{"formula": "bare amorphous InGaZnO4", "case": "surface O atom (bonded to Ga, and to Si of the adsorbate; 0.4 Å above the adsorbate-free surface's top heavy atom) beside reacted SiH3(NMe2) (split into C2H8NSi (on O and Zn) and H (on Ga)), coverage 0.86 per nm²", "xc": "r2SCAN+rVV10", "remark": "one small patch, and a learned potential made the glass; other products may be lower", "O–Ga bond length [Å]": 1.82, "O–Si bond length to the adsorbate [Å]": 1.60}